DFT results

Task: estimate the r²SCAN result for GdAu (Cmcm).
Answer: unscreened plasma energy of free electrons 3.60 eV, least unscreened plasma energy over polarisations 3.44 eV, lowest plasmon 12.87 eV, plasmonic quality −ε1/ε2 at 633 nm 0.55, sunlight absorbed by an opaque piece 39 % and daylight through a 10 nm film 35 %

Q: What does r²SCAN give for Sr<sub>3</sub>Ir<sub>2</sub>Ga<sub>4</sub> (C2/m)?
A: The unscreened plasma energy of free electrons is 2.71 eV, the least unscreened plasma energy over polarisations is 1.66 eV, the lowest plasmon is 11.90 eV, the plasmonic quality −ε1/ε2 at 633 nm is 0.00, the sunlight absorbed by an opaque piece is 47 % and the daylight through a 10 nm film is 30 %.

Task: estimate the r²SCAN result for Hf<sub>3</sub>Zr<sub>3</sub>PtBi<sub>2</sub> (P-62m).
Answer: unscreened plasma energy of free electrons 3.26 eV, least unscreened plasma energy over polarisations 1.55 eV, lowest plasmon 16.98 eV, sunlight absorbed by an opaque piece 45 %, daylight through a 10 nm film 23 % and width of hyperbolic range 0.06 eV

Task: estimate the r²SCAN+rVV10 result for La<sub>4</sub>SnAs<sub>2</sub>Se (P2/m).
Answer: unscreened plasma energy of free electrons 1.75 eV, least unscreened plasma energy over polarisations 1.40 eV, lowest plasmon 12.22 eV, sunlight absorbed by an opaque piece 64 %, daylight through a 10 nm film 46 % and width of hyperbolic range 0.00 eV

Task: estimate the r²SCAN result for CaAg<sub>4</sub>As<sub>2</sub> (R-3m).
Answer: unscreened plasma energy of free electrons 1.69 eV, lowest plasmon 11.99 eV, sunlight absorbed by an opaque piece 56 %, daylight through a 10 nm film 22 %, width of hyperbolic range 0.00 eV and mean interband ε2 from 800 to 2500 nm 6.9

Task: estimate the r²SCAN result for Zr<sub>3</sub>Co<sub>2</sub>IrGa<sub>3</sub> (P-62m).
Answer: unscreened plasma energy of free electrons 2.74 eV, least unscreened plasma energy over polarisations 2.33 eV, lowest plasmon 17.25 eV, sunlight absorbed by an opaque piece 48 %, daylight through a 10 nm film 16 % and width of hyperbolic range 0.00 eV

Q: What does r²SCAN give for MgWRh<sub>2</sub> (P4/mmm)?
A: The unscreened plasma energy of free electrons is 6.45 eV, the least unscreened plasma energy over polarisations is 6.25 eV, the lowest plasmon is 11.18 eV, the plasmonic quality −ε1/ε2 at 633 nm is 0.07, the sunlight absorbed by an opaque piece is 36 % and the daylight through a 10 nm film is 18 %.

Task: estimate the r²SCAN result for VPd<sub>5</sub>P (P4/mmm).
Answer: unscreened plasma energy of free electrons 3.29 eV, least unscreened plasma energy over polarisations 3.19 eV, sunlight absorbed by an opaque piece 42 %, daylight through a 10 nm film 15 %, width of hyperbolic range 0.00 eV and mean interband ε2 from 800 to 2500 nm 30

Task: estimate the r²SCAN result for La<sub>2</sub>NiPt<sub>3</sub>Si<sub>4</sub> (P-4m2).
Answer: unscreened plasma energy of free electrons 4.31 eV, least unscreened plasma energy over polarisations 2.41 eV, lowest plasmon 15.86 eV, sunlight absorbed by an opaque piece 44 %, daylight through a 10 nm film 36 % and width of hyperbolic range 0.00 eV

Q: What does r²SCAN give for Sr3Al4 (Immm)?
A: The unscreened plasma energy of free electrons is 2.72 eV, the least unscreened plasma energy over polarisations is 2.11 eV, the lowest plasmon is 11.20 eV, the plasmonic quality −ε1/ε2 at 633 nm is 0.37, the sunlight absorbed by an opaque piece is 49 % and the daylight through a 10 nm film is 40 %.

Experimentally, Fe (Im-3m) has a plasma energy of 4.1 eV.
Q: What does r²SCAN give for alpha-elemental iron?
A: The unscreened plasma energy of free electrons is 6.99 eV, the lowest plasmon is 6.95 eV, the plasmonic quality −ε1/ε2 at 633 nm is 0.00, the sunlight absorbed by an opaque piece is 40 %, the daylight through a 10 nm film is 26 % and the mean interband ε2 from 800 to 2500 nm is 9.8.

Task: estimate the r²SCAN result for LaScPt<sub>2</sub>Al (I-4m2).
Answer: unscreened plasma energy of free electrons 3.65 eV, least unscreened plasma energy over polarisations 2.47 eV, lowest plasmon 13.15 eV, plasmonic quality −ε1/ε2 at 633 nm 0.18, sunlight absorbed by an opaque piece 43 % and daylight through a 10 nm film 36 %

Q: What does r²SCAN give for ScPtP (P-6m2)?
A: The unscreened plasma energy of free electrons is 4.41 eV, the least unscreened plasma energy over polarisations is 4.23 eV, the lowest plasmon is 14.69 eV, the interband onset is 0.89 eV, the sunlight absorbed by an opaque piece is 53 % and the daylight through a 10 nm film is 32 %.

Q: What does r²SCAN give for Y<sub>2</sub>Ga<sub>2</sub>Ge (C2/m)?
A: The unscreened plasma energy of free electrons is 3.01 eV, the least unscreened plasma energy over polarisations is 2.66 eV, the lowest plasmon is 14.41 eV, the sunlight absorbed by an opaque piece is 48 %, the daylight through a 10 nm film is 26 % and the width of hyperbolic range is 0.00 eV.

Task: estimate the r²SCAN result for SrRhIrGe<sub>2</sub> (P4/nmm).
Answer: unscreened plasma energy of free electrons 3.71 eV, least unscreened plasma energy over polarisations 1.95 eV, lowest plasmon 14.50 eV, plasmonic quality −ε1/ε2 at 633 nm 0.48, sunlight absorbed by an opaque piece 39 % and daylight through a 10 nm film 32 %

Task: estimate the r²SCAN result for Sc<sub>3</sub>MgC (Pm-3m).
Answer: unscreened plasma energy of free electrons 2.06 eV, lowest plasmon 7.47 eV, sunlight absorbed by an opaque piece 54 %, daylight through a 10 nm film 23 % and mean interband ε2 from 800 to 2500 nm 14

Task: estimate the r²SCAN result for CaCuGa6 (P4/mmm).
Answer: unscreened plasma energy of free electrons 5.53 eV, least unscreened plasma energy over polarisations 4.09 eV, lowest plasmon 13.86 eV, plasmonic quality −ε1/ε2 at 633 nm 0.07, sunlight absorbed by an opaque piece 33 % and daylight through a 10 nm film 16 %

Q: What does r²SCAN give for Mg<sub>2</sub>AlGe (P2<sub>1</sub>/m)?
A: The unscreened plasma energy of free electrons is 4.69 eV, the least unscreened plasma energy over polarisations is 3.49 eV, the lowest plasmon is 14.26 eV, the sunlight absorbed by an opaque piece is 36 %, the daylight through a 10 nm film is 9 % and the width of hyperbolic range is 0.00 eV.

Task: estimate the r²SCAN result for CaPdSi (Imm2).
Answer: unscreened plasma energy of free electrons 4.09 eV, least unscreened plasma energy over polarisations 2.75 eV, lowest plasmon 14.39 eV, sunlight absorbed by an opaque piece 47 %, daylight through a 10 nm film 27 % and width of hyperbolic range 0.51 eV

Q: What does r²SCAN give for Mn<sub>2</sub>TaGa (Fm-3m)?
A: The unscreened plasma energy of free electrons is 3.95 eV, the lowest plasmon is 19.23 eV, the sunlight absorbed by an opaque piece is 46 %, the daylight through a 10 nm film is 27 % and the mean interband ε2 from 800 to 2500 nm is 30.

Q: What does r²SCAN+rVV10 give for Sr<sub>3</sub>Ag<sub>2</sub>Bi<sub>3</sub> (Cmcm)?
A: The unscreened plasma energy of free electrons is 1.96 eV, the least unscreened plasma energy over polarisations is 1.77 eV, the lowest plasmon is 11.45 eV, the sunlight absorbed by an opaque piece is 59 %, the daylight through a 10 nm film is 31 % and the width of hyperbolic range is 0.00 eV.

Task: estimate the r²SCAN result for BaMg2PdGa (P4/mmm).
Answer: unscreened plasma energy of free electrons 2.86 eV, least unscreened plasma energy over polarisations 2.73 eV, lowest plasmon 10.29 eV, sunlight absorbed by an opaque piece 51 %, daylight through a 10 nm film 20 % and width of hyperbolic range 0.00 eV

Q: What does r²SCAN give for ZrTi<sub>2</sub> (Cmcm)?
A: The unscreened plasma energy of free electrons is 3.38 eV, the least unscreened plasma energy over polarisations is 2.82 eV, the lowest plasmon is 9.32 eV, the plasmonic quality −ε1/ε2 at 633 nm is 0.09, the sunlight absorbed by an opaque piece is 38 % and the daylight through a 10 nm film is 16 %.

Task: estimate the r²SCAN result for Ca<sub>2</sub>PdGa<sub>3</sub> (Fmmm).
Answer: unscreened plasma energy of free electrons 5.06 eV, least unscreened plasma energy over polarisations 4.40 eV, lowest plasmon 12.15 eV, plasmonic quality −ε1/ε2 at 633 nm 0.45, sunlight absorbed by an opaque piece 35 % and daylight through a 10 nm film 35 %

Task: estimate the r²SCAN result for LaIrCuGa5 (Imm2).
Answer: unscreened plasma energy of free electrons 4.41 eV, least unscreened plasma energy over polarisations 3.77 eV, lowest plasmon 14.14 eV, plasmonic quality −ε1/ε2 at 633 nm 0.07, sunlight absorbed by an opaque piece 39 % and daylight through a 10 nm film 21 %

Task: estimate the r²SCAN result for Ag<sub>3</sub>Pd<sub>3</sub>Se<sub>8</sub> (R-3m).
Answer: unscreened plasma energy of free electrons 2.64 eV, lowest plasmon 17.19 eV, sunlight absorbed by an opaque piece 48 %, daylight through a 10 nm film 29 %, width of hyperbolic range 0.00 eV and mean interband ε2 from 800 to 2500 nm 23

Q: What does r²SCAN give for Y2Co2Ga (Immm)?
A: The unscreened plasma energy of free electrons is 3.30 eV, the least unscreened plasma energy over polarisations is 2.61 eV, the lowest plasmon is 13.59 eV, the plasmonic quality −ε1/ε2 at 633 nm is 0.00, the sunlight absorbed by an opaque piece is 45 % and the daylight through a 10 nm film is 26 %.

Q: What does r²SCAN give for LaBeGe<sub>2</sub> (Cmcm)?
A: The unscreened plasma energy of free electrons is 4.97 eV, the least unscreened plasma energy over polarisations is 2.23 eV, the lowest plasmon is 14.76 eV, the sunlight absorbed by an opaque piece is 40 %, the daylight through a 10 nm film is 22 % and the width of hyperbolic range is 0.00 eV.

Q: What does r²SCAN+rVV10 give for Ni2CoSe6 (C2/m)?
A: The unscreened plasma energy of free electrons is 2.71 eV, the least unscreened plasma energy over polarisations is 1.82 eV, the lowest plasmon is 20.76 eV, the sunlight absorbed by an opaque piece is 48 %, the daylight through a 10 nm film is 26 % and the width of hyperbolic range is 0.00 eV.

Q: What does r²SCAN+rVV10 give for distrontium nitride (R-3m)?
A: The unscreened plasma energy of free electrons is 2.62 eV, the least unscreened plasma energy over polarisations is 1.00 eV, the lowest plasmon is 1.27 eV, the interband onset is 1.54 eV, the width of clear window above plasmon is 0.27 eV and the sunlight absorbed by an opaque piece is 69 %.

Q: What does r²SCAN give for Ca3YAg4 (P4/mmm)?
A: The unscreened plasma energy of free electrons is 5.41 eV, the least unscreened plasma energy over polarisations is 5.22 eV, the lowest plasmon is 10.27 eV, the plasmonic quality −ε1/ε2 at 633 nm is 0.72, the sunlight absorbed by an opaque piece is 32 % and the daylight through a 10 nm film is 52 %.

Q: What does r²SCAN give for YTi<sub>2</sub>Ga<sub>4</sub> (I4/mmm)?
A: The unscreened plasma energy of free electrons is 2.73 eV, the least unscreened plasma energy over polarisations is 2.50 eV, the lowest plasmon is 15.26 eV, the sunlight absorbed by an opaque piece is 47 %, the daylight through a 10 nm film is 23 % and the width of hyperbolic range is 0.00 eV.